We ran rev-vdW-DF2 on ScI on the Sc/Si-terminated ScSi(010) surface (c < a < b setting) and found that its shortest bond from adsorbate Sc to surface Si is 2.58 Å, its shortest bond from adsorbate Sc to surface Sc is 3.29 Å, its shortest bond from adsorbate I to surface Sc is 2.96 Å and its Sc-I bond length within the adsorbate is 2.84 Å.
When Ru(CH2N5)(H2O)5+ + CH2N5- = Ru(CH2N5)2(H2O)4 + H2O (aqueous) (ligand, in any protonation state: 5-aminotetrazolate) is calculated with ωB97M-V/SMD//B3LYP-D4 with no outer waters (remark: this method missed its lab check; the method's mean absolute error on like measurements is 9.3 log units), the log10 of the binding constant at 25 °C is 10.8 and the standard Gibbs energy of reaction at 25 °C is -61.6 kJ/mol.
When the reaction Rh(acac)(cod)* → Rh(acac)* + cod* on Rh(111) precovered with 7.6 O per nm² (1.57 nm² cell, acac: acetylacetonate, cod: 1,5-cyclooctadiene) is calculated with harmonic transition-state theory on r2SCAN+rVV10//rev-vdW-DF2 (remark: the same calculation in rev-vdW-DF2 missed its lab check on clean surfaces' barriers; the layer rearranges into a higher form than its reference, and a lower one may exist; the layer has a lower arrangement that the search missed; the search may have missed a lower arrangement of the layer; only an estimate, as no saddle converged; the slab's lower magnetic state isn't used; may be too fast, as any rise to the separated fragments isn't counted), the log10 of the forward rate constant in s⁻¹ (200 °C) is -2.9, the log10 of the forward rate constant in s⁻¹ (300 °C) is 0.0 and the log10 of the forward rate constant in s⁻¹ (400 °C) is 2.1.
When the band of the bend of OH bonded to Si (mixed with the Si-O stretch of OH bonded to Si; motion of the slab's own bonds; 2 modes per cell) at the reacting site before the step O-H* + HfCp(NMe2)3 → O-Hf(C5H5)(NMe2)2* + HNMe2 on hydroxylated α-cristobalite SiO2(101) (single silanols, 4.9 OH/nm²) (cell area 1.6 nm²) is calculated with r2SCAN+rVV10 (remark: not checked against measurements), the infrared intensity (per cell, field normal to the surface) is 2.2 km/mol.
We ran rev-vdW-DF2 on the band of the antisymmetric Hf-O stretch of O bonded to three Hf and Mo (mixed with the Hf-F stretch of F bonded to Hf and Mo; one mode per cell) at the reacting site after the step MoF6 → MoF5* + F* on (-111)-oriented monoclinic HfO2 with a bare surface (cell area 1.3 nm²) (remark: not checked against measurements; other bonds also changed, which the equation doesn't show; the product may have lower forms; less sure, as it couples to atoms that were held) and found that its infrared intensity (per cell, field normal to the surface) is 2.3 km/mol.
When N hopping between interstitial positions in hexagonal hafnium diboride (P6/mmm) is calculated with r2SCAN (remark: not checked against measurements; a lower path may have been missed), the migration barrier for diffusion in three dimensions (without zero-point energy) is 1.47 eV and the migration barrier for diffusion in three dimensions (with zero-point energy) is 1.45 eV.
We ran ωB97M-V/SMD//B3LYP-D4 on hydrolytic Si–N scission mediated by aqueous NH3 in a Si(NH2)F2-N(SiH3)2 cluster representing silicon nitride (microsolvated by 3 extra waters, 1 mol/L etchant, associative route) (remark: this method missed its lab check) and found that its Gibbs energy of the reactant complex relative to the separated reactants (25 °C) is 31.7 kJ/mol, its Gibbs energy of the first transition state relative to the separated reactants (Si-O forms, 25 °C) is 34.5 kJ/mol, its Gibbs energy of the first intermediate relative to the separated reactants (adduct, 25 °C) is 30.6 kJ/mol, its Gibbs energy of the second intermediate relative to the separated reactants (adduct, 25 °C) is -17.7 kJ/mol, its Gibbs energy of the third transition state relative to the separated reactants (H transfer, 25 °C) is -7.6 kJ/mol and its Gibbs energy of the third intermediate relative to the separated reactants (adduct, 25 °C) is -18.2 kJ/mol.
When an O atom (bonded to 1 In, 1 Ga and 2 Zn; 3.57 Å from the defect) at an O vacancy holding one H (charge -1; as H on metal; the missing O was bonded to 2 Ga and 1 Zn; nearest metals Ga at 1.6 Å, Zn at 1.7 Å, Ga at 1.9 Å, Ga at 2.9 Å and Zn at 3.4 Å) in amorphous 1:3:2 indium-gallium-zinc oxide is calculated with HSE06 on r2SCAN geometries (remark: such values missed their lab check; a learned potential made the glass; it may ionize in a larger cell; metals trap two of the electrons, and in HSE06 such forms are almost never as stable as charge +1), the quadrupole coupling C_Q of ¹⁷O is 3.19 MHz.
We ran G0W0@ωB97X-D3(BJ)//ωB97X-D3(BJ) on gaseous cyclohexanone and found that its binding energy of occupied level 7 (counted from the highest, with levels of like energy grouped) is 14.3 eV, its binding energy of occupied level 8 (counted from the highest, with levels of like energy grouped) is 14.6 eV, its binding energy of occupied level 9 (counted from the highest, with levels of like energy grouped) is 15.3 eV, its binding energy of occupied level 10 (counted from the highest, with levels of like energy grouped) is 15.7 eV, its binding energy of occupied level 11 (counted from the highest, with levels of like energy grouped) is 15.9 eV and its binding energy of occupied level 12 (counted from the highest, with levels of like energy grouped) is 16.4 eV.
When H interstitial in amorphous In-Hf-Zn-O (In:Hf:Zn = 3:1:2) (sample #6, 145 atoms) is calculated with r2SCAN + transition-state theory (remark: a learned potential made the glass; the activation energy is too high, to judge by measurements on In-Ga-Zn oxides; corrected for the glass's own relaxation), the activation energy of the defect's diffusivity (charge +1, 100 to 400 °C) is 1.65 eV and the log10 of the diffusivity's Arrhenius prefactor in cm²/s (charge +1, 100 to 400 °C) is -0.9.
We ran r2SCAN+rVV10 on a shorted capacitor of wurtzite Al0.86B0.14N (0001) between Pt(111) electrodes (8 cation planes thick, ordered alloy with zigzag chains of the rarer cation, fcc Pt strained to fit the film, abrupt single-domain model, planes counted from the interface that the polarization points away from) (remark: not checked against measurements; an electrode reconstructed) and found that its out-of-plane polar cation-anion offset in cation plane 7 is 0.56 Å and its out-of-plane polar cation-anion offset in cation plane 8 is 0.59 Å.
We ran PBEsol ΔSCF on r2SCAN+rVV10 geometries on an O atom (in a molecule with no bond to the surface; bonded to P; accepting 2 H bonds from O) of intact adsorbed BuPO3H2 on hydroxylated (0001) surface of α-Al2O3 with a bridging OH density of 15.3 nm⁻² (0.73 nm⁻² coverage) (remark: not checked against measurements) and found that its core-level O 1s binding-energy shift (relative to O bonded to P in gaseous BuPO3H2) is -1.52 eV.
We ran harmonic transition-state theory on RPBE//rev-vdW-DF2 on Br atom transfer from adsorbed SiBr4 to the Si-terminated Mo5Si3(110) surface, leaving SiBr3* (remark: the reactant is unbound in this method, so this means little) and found that its log10 of the forward rate constant in s⁻¹ (200 °C) is 7.9, its log10 of the forward rate constant in s⁻¹ (300 °C) is 8.8 and its log10 of the forward rate constant in s⁻¹ (400 °C) is 9.4.
We ran rev-vdW-DF2 on CH2* on Al/Co-terminated CoAl(110) precovered with 7.7 CH3/nm² (surface cell area 0.91 nm²) (remark: this method missed its lab check on clean surfaces) and found that its formation energy (against CH4(g) and H2(g)) is 1.79 eV and its change in adsorption energy from the clean surface (positive if weaker) is 1.00 eV.
We ran LAK on r2SCAN geometries on InP (F-43m) with Y replacing 3.12% of the In atoms (6.1×10²⁰ cm⁻³) (periodic dopant array, charge state q = 0, cell fixed to the undoped r2SCAN+rVV10 lattice, no SOC) (remark: not checked against measurements) and found that its shift of the valence band edge on doping (aligned at the host's cores) is -0.058 eV, its spectral weight kept by the valence band edge is 97 %, its share of the valence band edge on Y is 1.9 %, its shift of the conduction band edge on doping (aligned at the host's cores) is 0.048 eV, its spectral weight kept by the conduction band edge is 95 % and its share of the conduction band edge on Y is 0.2 %.
We ran r2SCAN on HSE06 geometries on Ag on Ga's site in beta-Ga2O3 (C2/m) (charge +1, spin 1/2, on the Ga site with 6 O at a mean 2.00 Å, about C1 symmetry, nucleus: Ga with 6 O at 1.93 to 2.04 Å, 4.97 Å from the atom with the most spin) and found that its quadrupole coupling eQVzz/h of ⁶⁹Ga is 10.5 MHz and its net spin on the atom (in its Voronoi cell) is -0.001 electrons.
We ran r2SCAN on an O atom (bonded to 2 In and 1 Ga; to 2 In and 2 Ga without the defect; 2.08 Å from the defect) at interstitial H (charge +1; as a hydroxyl; nearest metals Ga at 2.4 Å, Ga at 2.5 Å, Ga at 2.9 Å, In at 3.0 Å and Ga at 3.1 Å) in amorphous indium gallium oxide with an atomic In:Ga ratio of 1:5 (remark: such values missed their lab check; a learned potential made the glass; includes a lasting rearrangement of the glass) and found that its quadrupole coupling C_Q of ¹⁷O is -3.50 MHz and its field-gradient asymmetry η is 0.66.
When the reaction Br* + H* → HBr(g) (recombinative desorption) at two top atoms that face each other across a trough (Si-Br and Ge-H) on otherwise hydrogen-terminated Si(110) surface (1.25 nm² supercell) is calculated with r2SCAN+rVV10, the zero-point correction to the reaction energy (to the separated products) is -0.08 eV.
We ran HSE06 on r2SCAN geometries on an O atom (bonded to 1 Ga and 3 Zn; 2.54 Å from the defect) at an O vacancy with one H 3.4 Å away (charge -1; as H on metal; the missing O was bonded to 1 Ga and 3 Zn; the metals nearest to the vacant site are Zn at 1.5 Å, Ga at 1.6 Å, Zn at 2.8 Å, Zn at 3.3 Å and Zn at 3.4 Å) in amorphous 1:1:2 indium-gallium-zinc oxide (remark: such values missed their lab check; a learned potential made the glass; metals trap two of the electrons, and in HSE06 such forms are almost never as stable as charge +1) and found that its quadrupole coupling C_Q of ¹⁷O is 2.24 MHz.
We ran LAK on r2SCAN geometries on an O atom (neighbours Ga at 1.83 Å (which has 4 O), Zn at 1.97 Å (3 O), In at 2.13 Å (4 O); 2.75 Å from the defect) at an O vacancy (charge 0; the missing O was bonded to 2 In and 1 Zn; nearest metals In at 1.7 Å, In at 1.9 Å, Zn at 2.0 Å, Zn at 2.9 Å and Ga at 3.6 Å) in amorphous In-Ga-Zn oxide (In:Ga:Zn = 2:1:2) (remark: such values missed their lab check; a learned potential made the glass; the sign means little, as η is near 1) and found that its quadrupole coupling C_Q of ¹⁷O is -4.62 MHz and its field-gradient asymmetry η is 0.90.
When a Pt–Se defect pair (PtSi–SeSi) in diamond cubic silicon (Fd-3m) (charge +1, spin 1/2, about C1 symmetry, nucleus: Si with 4 Si at 2.35 to 2.36 Å, 5.93 Å from the atom with the most spin) is calculated with HSE06 (remark: sensitive to the k-mesh; the isotropic part lacks core polarization), the principal ²⁹Si hyperfine value (smallest in size) is -23.1 MHz, the principal ²⁹Si hyperfine value (middle in size) is -23.7 MHz and the principal ²⁹Si hyperfine value (largest in size) is -37.2 MHz.
We ran r2SCAN+rVV10 on Ba,W-codoped polar orthorhombic Hf0.5Zr0.5O2 (Pca2₁) with 3.12% Ba and 3.12% W on the cation sites (stress-free, Hf15Zr15BaWO64 SQS supercell, one configuration) and found that its mean Bader charge of Ba is 1.54 e, its mean Bader charge of Hf is 2.73 e, its mean Bader charge of Zr is 2.68 e, its mean Bader charge of W is 3.13 e and its mean Bader charge of O is -1.34 e.
We ran r2SCAN+rVV10 on the perovskite modification of LaLuO3 ((110) layer biaxially strained by 0%, P-1 space group) (remark: not checked against measurements) and found that its mean bond length of La is 2.483 Å, its shortest bond of La is 2.370 Å, its effective coordination number of La is 5.7, its largest displacement of La from its ideal site is 0.28 Å, its mean bond length of Lu is 2.187 Å and its shortest bond of Lu is 2.175 Å.
When gaseous BCl2(hfac) (name: dichloro(hexafluoroacetylacetonato)borane) is calculated with binary-encounter-Bethe (BEB) theory on Hartree-Fock orbitals with an ωB97M-V threshold (remark: not checked against measurements), the total electron-impact ionization cross section at 12 eV is 0.136 Å², the total electron-impact ionization cross section at 15 eV is 1.40 Å², the total electron-impact ionization cross section at 20 eV is 4.22 Å², the total electron-impact ionization cross section at 30 eV is 10.5 Å², the total electron-impact ionization cross section at 50 eV is 17.7 Å² and the total electron-impact ionization cross section at 70 eV is 20.4 Å².